First-principles data

We ran r2SCAN meta-GGA on a (100)-oriented TlCuF$_6$ surface (Fm$\bar{3}$m) and found that its surface energy is 0.57 J/m².
When a (211)-oriented LiCa$_2$BiO surface (P4/mmm) is calculated with r²SCAN+rVV10, the surface energy is 0.92 J/m².
When a (110)-oriented Ba(BF$_4$)$_2$ surface (Fddd) is calculated with r2SCAN meta-GGA, the surface energy is 0.22 J/m².
We ran r²SCAN+rVV10 on a (221)-oriented InSe surface (P4$_2$/m) and found that its surface energy is 0.50 J/m².